DFT results

At the ωB97X-D3(BJ) level, the reactant complex of the gas-phase reaction HfCpCl3 + Si(NH2)(OSiH3)3 → Hf(NHSi(OSiH3)3)Cl3 + CpH (singlet; second reactant: a molecular model of an amino group on oxide; surface modeled: silicon oxynitride) shows a relative entropy at 298 K and 1 bar (vs. separated reactants) of -269.5 J/(mol K), a length of the additional Hf-O bond between the two reactants of 2.37 Å, a Mayer bond index of the additional Hf–O bond joining the two reactants of 0.24 and a sum of Hirshfeld charges on the atoms of the first reactant of -0.15 e.